Calculated properties

## reaction Ni(CH3NC(CH3)NCH2)(Me-amd)* → Ni(Me-amd)* + CH3NC(CH3)NCH2* on Ni(111), Me-amd: N,N'-dimethylacetamidinate
rev-vdW-DF2 results
remark: this method missed its lab check; the barrier may be too low, as DFT didn't follow the whole path; DFT didn't follow the whole path
forward barrier Ea,fwd, referenced to the adsorbed reactant: 0.99 eV